DFT results

1. Sn(101) [I4₁/amd]/HoTl(110) [Pm3̄m] junction: r²SCAN+rVV10 work of separation 1.64 J/m², shortest distance across 2.92 Å, contact potential 0.336 eV
2. ScB₂(101̄1) [P6/mmm]/Hf₂N₂S(0001) [P3̄m1] junction: r²SCAN+rVV10 (remark: this method failed a lab check: work of separation) work of separation 2.02 J/m²